First-principles data

Compound, System, Theory, Remark, "Al 2p3/2 BE (vs. E_vac of the adsorbate-free surface, one-point calibration to experiment) [eV]"
amorphous Al2O3 with 7.2 OH per nm², "surface Al atom (bonded to 5 O; 2.0 Å below the adsorbate-free surface's top heavy atom) beside reacted Ta(NMe2)5 (turned into C10H31N5Ta (with H from the slab, on O)), coverage 0.45 per nm²", HSE06 ΔSCF on r2SCAN+rVV10 geometries, "its lab check passed, but had no case like this; one small patch, and a learned potential made the glass; the surface is metastable, as it has a lower form; its calibration, in a metal, may not carry over; other products may be lower", 79.55